At the RS-DDH level, CaGeCl$_4$ (space group C2/m) shows a calculated energy band gap of 4.8 eV. At the HSEsol level, AlB$_3$P$_2$As$_2$ (space group P3m1) (-2% biaxial strain parallel to (0001)) shows an average volume per atom of 14 Å3/atom.